With r²SCAN+rVV10 with HSE06 band edges, we obtain for R-3m CuInO2(11-20) on F-43m NdPdBi(110) (remark: 4f levels left out) a valence band lineup (CuInO2 measured from NdPdBi) of -1.75 eV and a conduction band lineup (CuInO2 measured from NdPdBi) of -0.28 eV. With r²SCAN+rVV10, we obtain for a Fm-3m titanium carbide (100)/P-1 In4Sn3O12 (01-1) junction a minimum distance across the interface d_min of 1.41 angstrom and an interfacial dipole of -0.35 eV. Calculations on a P4/nmm lanthanum copper oxysulfide (001)/Pmc21 AlInN2 (100) [wurtzite (11-20)] junction with r²SCAN+rVV10 with HSE06 band edges yield a valence band lineup (LaCuOS measured from AlInN2) of 0.56 eV and a conduction band lineup (LaCuOS measured from AlInN2) of 0.90 eV. Calculations on the tungsten disilicide/c-BN (110) metal-semiconductor junction with r²SCAN with HSE06 band edges (remark: this method failed its lab check) yield an electron Schottky barrier of 3.30 eV and a hole Schottky barrier of 2.48 eV. With r²SCAN with HSE06 band edges, we obtain for Zr5Ge3 on InP(110) (remark: this method failed its lab check) an electron Schottky barrier of 0.17 eV and a hole Schottky barrier of 1.17 eV. With r²SCAN+rVV10, we obtain for ruthenium (0001) on a sodium fluoride (110) (rock salt structure) substrate a separation between the metal and substrate slabs of 2.46 angstrom. Calculations on P-4m2 InGaAs2(112) [zincblende (110)] on R3m MoS2(0001) with r²SCAN+rVV10 yield a work of separation of 0.25 J m-2, a minimum distance across the interface d_min of 3.28 angstrom and an interfacial dipole of -0.13 eV. Calculations on monolayer phosphorene stacked on monolayer gallium selenide with r²SCAN+rVV10 with HSE06 band edges (remark: this method failed a lab check: barrier for holes) yield a valence band lineup (GaSe measured from phosphorene) of -0.997 eV. With r²SCAN with hybrid band edges, we obtain for amorphous La0.8Ga0.2O1.5 on GaN (remark: a learned potential made the glass; this method failed a lab check: barrier for electrons) a conduction band lineup (La0.8Ga0.2O1.5 measured from GaN) of 1.585 eV. Calculations on Sn(100) on LiYF4(101) (scheelite structure) with r²SCAN+rVV10 (remark: this method failed a lab check: a work of adhesion's change between two substrates) yield a work of separation of 0.29 J m-2, a work of adhesion (limited to the metal's work of cohesion) of 0.29 J m-2 and an equilibrium contact angle of 120 °. With r²SCAN with HSE06 band edges, we obtain for crystalline platinum/a-ZrO2, with 2 interfacial O atoms per nm² (remark: a learned potential made the glass; doubtful) a hole Schottky barrier of 2.256 eV. Calculations on Cmcm CrB(010) on P2/c ScNbO4(110) with r²SCAN+rVV10 with HSE06 band edges (remark: this method failed a lab check: a barrier's change between two metals on one substrate) yield an electron Schottky barrier of 1.82 eV and a hole Schottky barrier of 3.31 eV.